Calculated properties

1T-TaS$_{2}$ (ε_[1-100] = -0.5%, uniaxial) was studied in PBE+D3(BJ), where its lattice parameter along the a axis equals 3.316 Å, its c-axis lattice parameter equals 5.788 Å, its D$_{calc}$ equals 7.362 g/cm³, its avg. NN distance r$_{NN}$ equals 2.463 Å, its minimum first-shell coordination distance d$_{min}$ of Ta equals 2.463 Å and its longest Ta bond length in the first coordination shell equals 2.465 Å. Experimentally, unstrained TaS2 (1s, P-3m1) has a density of 7.1 g/cm³ (pycnometry). Experimentally, unstrained TaS2 (octahedral coordination, P-3m1) has a = 3.36, c = 5.9 Å.